Computed values

r²SCAN gives V_Al-C_N in wurtzite AlN [#186] (charge state -2) a Bader charge of N (one atom 4.1 Å from the defect's centre) of -2.40 e.
r²SCAN on r²SCAN+rVV10 geometries gives an N atom (in C6H17HfN2; bonded to 2 C and Hf, and to Hf of the surface) of the adsorbed product of the step O-Hf(NEtMe)3* → O-HfH(NEtMe)2* + MeN=CHMe (earlier: Hf(NEtMe)4 binds at O-H and loses NEtMe as HNEtMe) on hydroxylated m-HfO2(-111) slab with 2.3 singly coordinated and 2.3 bridge-bonded OH groups per nm² of surface (adsorbed at an areal density of 0.76/nm²) (remark: the product may have lower forms) a Bader charge of N (ground state) of -1.30 e, a Bader charge of N (with the core hole, counting its charge) of -1.21 e and an adsorbate's gain of Bader electrons with the core hole (which overstates the charge transfer) of 0.22.
r²SCAN on r²SCAN+rVV10 geometries predicts that an N atom (in a molecule with no bond to the surface; bonded to 2 C and Si; accepting an H bond from O; one of 2 alike) of intact adsorbed SiH(NMe2)3 on amorphous SiO2 surface at a coverage of 4.1 OH per nm² (adsorbed at an areal density of 0.69/nm²) (remark: one small patch, and a learned potential made the glass; the surface is metastable, as it has a lower form) has a Bader charge of N (ground state) of -1.55 e, a Bader charge of N (with the core hole, counting its charge) of -1.34 e, an adsorbate's gain of Bader electrons with the core hole (which overstates the charge transfer) of 0.10 and a range of the initial-state N 1s shifts over the like atoms (highest less lowest) of 0.25 eV.
r²SCAN on r²SCAN+rVV10 geometries gives a surface N atom (bonded to 5 Ti, and to Ru of the adsorbate; 0.1 Å below the adsorbate-free surface's top heavy atom) beside the adsorbed product of the step RuO4 → RuO3* + O* on clean TiN(100) surface (adsorbed at an areal density of 0.86/nm²) (remark: may be in another magnetic state; the product may have lower forms) a Bader charge of N (ground state) of -1.60 e and a Bader charge of N (with the core hole, counting its charge) of -1.40 e.
r²SCAN on r²SCAN+rVV10 geometries predicts that a surface N atom (bonded to H and Si, and to Sn of the adsorbate; accepting an H bond from N, donating an H bond to N; level with the adsorbate-free surface's top heavy atom) beside the adsorbed product of the step N-H* + Sn(NMe2)4 → N-Sn(NMe2)3* + HNMe2 on β-Si3N4(0001) with 6.0 NH2 and 6.0 NH per nm² (coverage 0.67 per nm²) (remark: the product may have lower forms) has a Bader charge of N (ground state) of -1.75 e and a Bader charge of N (with the core hole, counting its charge) of -1.46 e.
r²SCAN on r²SCAN+rVV10 geometries gives an N atom (in C8H24N4Ta; bonded to 2 C and Ta, and to Al of the surface; one of 2 alike) of reacted Ta(NMe2)5 (split into C8H24N4Ta (on Al and O) and C2H6N (on Al)) on clean α-Al2O3(0001) surface (adsorbed at an areal density of 0.73/nm²) (remark: other products may be lower) a Bader charge of N (ground state) of -1.42 e, a Bader charge of N (with the core hole, counting its charge) of -1.28 e and an adsorbate's gain of Bader electrons with the core hole (which overstates the charge transfer) of 0.15.
r²SCAN gives Si on Ga's site next to interstitial H in wurtzite GaN [P63mc] (charge 0, atom: N with 1 Si at 1.82 Å and 3 Ga at 1.95 to 2.02 Å, 1.8 Å from the defect) a Bader charge of N (ground state) of -1.82 e and a change in the Bader charge of N (from the perfect crystal) of -0.21 e.
r²SCAN on r²SCAN+rVV10 geometries gives an N atom (bonded to 2 C and Si, and to Rh of the surface; one of 2 alike) of intact adsorbed SiMe2(NMe2)2 on clean Rh(111) (adsorbed at an areal density of 1.01/nm²) a Bader charge of N (ground state) of -1.40 e, a Bader charge of N (with the core hole, counting its charge) of -1.29 e and an adsorbate's gain of Bader electrons with the core hole (which overstates the charge transfer) of 0.51.
r²SCAN on r²SCAN+rVV10 geometries gives an N atom (bonded to H and 2 Si) of intact adsorbed SiMe3(NHSiMe3) on clean RuAl(110) surface (adsorbed at an areal density of 1.00/nm²) (remark: at best metastable, as a reacted form is lower) a Bader charge of N (ground state) of -1.98 e, a Bader charge of N (with the core hole, counting its charge) of -1.58 e and an adsorbate's gain of Bader electrons with the core hole (which overstates the charge transfer) of 0.38.
r²SCAN predicts that N_O-N_O in sinoite (Si2N2O) (charge 0, atom: N with 1 N at 1.57 Å and 2 Si at 1.74 Å, part of the defect) has a Bader charge of N (ground state) of -1.52 e and a change in the Bader charge of N (from the perfect crystal) of 0.79 e.
r²SCAN gives C_B in cubic BN (charge state -1) a Bader charge of N (mean over 3 atoms 1.5 Å from the defect's centre) of -1.84 e, a Bader charge of B (one atom 1.6 Å from the defect's centre) of 2.11 e, a Bader charge of B (mean over 2 atoms 2.2 Å from the defect's centre) of 2.20 e, a Bader charge of N (one atom 2.4 Å from the defect's centre) of -2.19 e, a Bader charge of N (mean over 3 atoms 2.5 Å from the defect's centre) of -2.21 e and a Bader charge of B (mean over 4 atoms 2.6 Å from the defect's centre) of 2.20 e.
r²SCAN on r²SCAN+rVV10 geometries predicts that an N atom (bonded to 2 C, and to Zn of the surface) of intact adsorbed pyridine on amorphous InGaZnO4 with 6.9 OH per nm² (coverage 0.86 per nm²) (remark: one small patch, and a learned potential made the glass; the surface is metastable, as it has a lower form; a bond of the surface opens) has a Bader charge of N (ground state) of -1.33 e, a Bader charge of N (with the core hole, counting its charge) of -1.21 e and an adsorbate's gain of Bader electrons with the core hole (which overstates the charge transfer) of 0.19.